We ran r2SCAN on a neutral Sn vacancy in La10Sn3Sb3 in P-62m (32-atom cell) and found that its density of states within about 0.4 eV of the Fermi level is 1.034 states/eV per atom. When a neutral Ti-on-Pd antisite (site 3 of 5) in TiPd14Sn in P4/mmm (32-atom cell) is calculated with r2SCAN, the density of states within about 0.4 eV of the Fermi level is 0.801 states/eV per atom. When La2Ni3Zn5 in P-4m2 is calculated with AM05, the density of states within about 0.4 eV of the Fermi level is 0.689 states/eV per atom. When Sc2SbBi in P63/mmc, No. 194 is calculated with N12 (remark: doubtful), the density of states within about 0.4 eV of the Fermi level is 0.336 states/eV per atom. We ran r²SCAN-L on the point defect P_N in Sr3MgN in R-3m, No. 166 (on 1 of 7 sublattice sites) and found that its density of states within about 0.4 eV of the Fermi level is 0.800 states/eV per atom. We ran HSE12s on the point defect Pt_Ge in Ti5Ge3 in P63/mcm, No. 193 (on 1 of 12 sublattice sites) and found that its density of states within about 0.4 eV of the Fermi level is 0.486 states/eV per atom. We ran PBEsol on a neutral Co vacancy (6-fold site) in Co5NiS8 in I-4m2 (28-atom cell) and found that its density of states within about 0.4 eV of the Fermi level is 0.597 states/eV per atom. When Ti3Mo2Si3 in Amm2, No. 38 is calculated with LDA, the density of states within about 0.4 eV of the Fermi level is 0.765 states/eV per atom. We ran r2SCAN on BaPdSi in P213, No. 198 and found that its density of states within about 0.4 eV of the Fermi level is 0.312 states/eV per atom. When a neutral Mo interstitial in W2MoReS8 in Imm2 (24-atom cell) is calculated with LDA (remark: doubtful: the cells may differ in a second way, such as a distortion that only some of them made, so their differences needn't come from the stated change), the density of states within about 0.4 eV of the Fermi level is 0.317 states/eV per atom. When the neutral point defect V_Rh (4-fold site) in ScRh6As4 in P-6m2, No. 187 (33-atom host supercell) is calculated with optPBE-vdW, the density of states within about 0.4 eV of the Fermi level is 0.528 states/eV per atom. We ran rVV10 on the point defect Ga_Ge in PdGeSe4 in P-1, No. 2 (on 1 of 6 sublattice sites) and found that its density of states within about 0.4 eV of the Fermi level is 0.434 states/eV per atom. We ran r²SCAN+D3(BJ) on the neutral point defect Ge_Sn (site 2 of 3) in ordered Sn0.6Ge0.4 in I-4m2, No. 119 (30-atom host supercell) and found that its density of states within about 0.4 eV of the Fermi level is 0.066 states/eV per atom. We ran PBEsol on the neutral point defect V_Si in TiPtSi in P63mc, No. 186 (36-atom host supercell) and found that its density of states within about 0.4 eV of the Fermi level is 0.538 states/eV per atom. We ran HSE06 on Ag substituting for Ta in D022 TaPd3 in I4/mmm (1 in 9) and found that its density of states within about 0.4 eV of the Fermi level is 0.337 states/eV per atom. When a neutral C vacancy in Ta4CN in C2/m (36-atom cell) is calculated with PBEsol, the density of states within about 0.4 eV of the Fermi level is 0.433 states/eV per atom. We ran OFR2 on the neutral point defect V_Ir (next to 10 Ir and 2 W) in WIr7 in Fm-3m, No. 225 (32-atom host supercell) and found that its density of states within about 0.4 eV of the Fermi level is 0.785 states/eV per atom. We ran HSE06 on the neutral point defect Au_Al in ZrNiAuAl in P-6m2, No. 187 (32-atom host supercell) and found that its density of states within about 0.4 eV of the Fermi level is 0.362 states/eV per atom. We ran r2SCAN on a neutral Ni vacancy (5-fold site) in Y2Ni3ZnGa4 in P-4m2 (30-atom cell) and found that its density of states within about 0.4 eV of the Fermi level is 0.583 states/eV per atom. When the neutral point defect Co_Sn in SnCo3Ge2 in P6/mmm, No. 191 (36-atom host supercell) is calculated with SOGGA, the density of states within about 0.4 eV of the Fermi level is 0.699 states/eV per atom, the spin polarisation near the Fermi level is -8.88 %, the net spin moment of the cell is 4.181 μB and the largest spin moment on one atom is 2.179 μB. When TaIr in Pmma, No. 51 is calculated with r2SCAN, the density of states within about 0.4 eV of the Fermi level is 0.731 states/eV per atom. We ran MGGAC on a sheet of NbMo4SSe9 and found that its density of states within about 0.4 eV of the Fermi level is 0.373 states/eV per atom. We ran PBEsol on the point defect Ga_Zn in LaIrZn in P31m, No. 157 (on 1 of 9 sublattice sites) and found that its density of states within about 0.4 eV of the Fermi level is 0.514 states/eV per atom. When Ba2Mg2PbGe in Imma, No. 74 is calculated with mTASK, the density of states within about 0.4 eV of the Fermi level is 0.037 states/eV per atom. When a neutral Mg-on-Au antisite (site 4 of 5) in MgAu14Al in P4/mmm (32-atom cell) is calculated with HSE06, the density of states within about 0.4 eV of the Fermi level is 0.252 states/eV per atom. When Sc4NiCu3 in P4/mmm, No. 123 is calculated with HSE06, the density of states within about 0.4 eV of the Fermi level is 0.572 states/eV per atom. When the point defect O_N (next to 2 Nb and 4 Zr) in Zr2TiNb2N5 in I4mm, No. 107 (on 1 of 25 sublattice sites) is calculated with r2SCAN, the density of states within about 0.4 eV of the Fermi level is 0.326 states/eV per atom. We ran r2SCAN on the neutral point defect Se_S (site 2 of 3) in a sheet of NbWS3Se (36-atom host supercell) and found that its density of states within about 0.4 eV of the Fermi level is 0.399 states/eV per atom. When Ni6HfGe4 in P-6m2, No. 187 is calculated with mBEEF, the density of states within about 0.4 eV of the Fermi level is 0.488 states/eV per atom. When BaZnBiSb in C2/m, No. 12 is calculated with HSE06, the density of states within about 0.4 eV of the Fermi level is 0.162 states/eV per atom. We ran r2SCAN on Mg6ZnAl in P-6m2, No. 187 and found that its density of states within about 0.4 eV of the Fermi level is 0.349 states/eV per atom. When a neutral Rh vacancy in FeRh2S4 in I41/amd (28-atom cell) is calculated with HSE06, the density of states within about 0.4 eV of the Fermi level is 0.349 states/eV per atom.